Computed values

Q: What does PBEsol give for Ca-Hf co-doped wurtzite AlN with 8.33% Ca and 8.33% Hf on the cation sites ((0001) film at 0% biaxial strain, one quasi-random Al40Ca4Hf4N48 cell) (remark: the same calculation in r2SCAN+rVV10 missed its lab check)?
A: The optical permittivity perpendicular to c is 5.01 and the optical permittivity along c is 5.29.

Q: What does r2SCAN give for silicon-doped wurtzite Al₀.₇₅Sc₀.₂₅N (6.25% of the cation sites) with 2.08% compensating cation vacancies (stress-free, one quasi-random Al32Sc12Si3N48 cell) (remark: the same calculation in r2SCAN+rVV10 missed its lab check)?
A: The optical permittivity perpendicular to c is 4.78 and the optical permittivity along c is 5.00.